formula	space group	case	functional	result
monoclinic NdSe$_2$	P2$_1$/c, #14	at 300 K	r2SCAN+rVV10	frequency below which phonons contribute 50% of κ$_L$ in 100 nm grains 59 1/cm; frequency below which phonons contribute 90% of κ$_L$ in 100 nm grains 128 1/cm
monoclinic Rb$_5$SiO$_4$(OH)	C2/m, #12	electrons	r2SCAN+SOC	thermoelectric power (TEP) at 600 K with doping of 1e+18 per cubic centimetre -486 uV/K; thermoelectric power (TEP) at 600 K with doping of 1e+19 per cubic centimetre -291 uV/K; thermoelectric power (TEP) at 600 K with doping of 1e+20 per cubic centimetre -118 uV/K
Ga3AlP4	P-43m	-	r2SCAN	largest component of the Pockels tensor 1.47 pm/V; largest product of the cubed refractive index and the Pockels coefficient 38.6 pm/V; maximum n³r/ε with ε along the applied field 3.53 pm/V; index of refraction 2.973
tetragonal LiGe	I4$_1$/a, #88	electrons	HSE06+SOC	thermoelectric power (TEP) at 900 K with doping of 1e+18 per cubic centimetre -1 uV/K; thermoelectric power (TEP) at 900 K with doping of 1e+19 per cubic centimetre -3 uV/K; thermoelectric power (TEP) at 900 K with doping of 1e+20 per cubic centimetre -26 uV/K; thermoelectric power (TEP) at 900 K with doping of 1e+21 per cubic centimetre -88 uV/K
orthorhombic ZnMnAlS$_4$	Imma, #74	-	r2SCAN	one-dimensional rms displacement of Zn atoms at 0 K 0.046 Å; one-dimensional rms displacement of Mn atoms at 0 K 0.044 Å; one-dimensional rms displacement of Al atoms at 0 K 0.053 Å; one-dimensional rms displacement of S atoms at 0 K 0.050 Å
monoclinic LaNb$_7$O$_{12}$	P2$_1$/c, #14	-	r2SCAN	E$_f$ -2.80 eV/atom
cubic ordered In$_{0.75}$Al$_{0.25}$P	P$\bar{4}$3m, #215	holes	HSE06+SOC	maximum S²σ/τ at 300 K for abs(S) ≥ 100 μV/K 17 ×10¹⁰ W/(m K² s)
hexagonal Y$_3$(SeO$_3$)$_4$F	P6$_3$, #173	-	r2SCAN	F$_{vib}$(50 K) 65 meV per atom; F$_{vib}$(100 K) 62 meV per atom; F$_{vib}$(200 K) 51 meV per atom; F$_{vib}$(298 K) 32 meV per atom; F$_{vib}$(600 K) -63 meV per atom; F$_{vib}$(1000 K) -244 meV per atom